Simulation summary

Crystal & Case & Functional & Remark & Electric quadrupole coupling constant C_Q of the O-17 nucleus [MHz] \\
\hline
amorphous InGaZnO4 (a-InGaZnO4) & O atom (bonded to 2 In and 1 Zn; 2.50 Å from the defect) at interstitial H (charge +1; as a hydroxyl; nearest metals Zn at 2.5 Å, Ga at 2.5 Å, In at 2.6 Å, In at 3.4 Å and In at 3.4 Å) & HSE06 on r²SCAN geometries & such values missed their lab check; a learned potential made the glass & 3.97 \\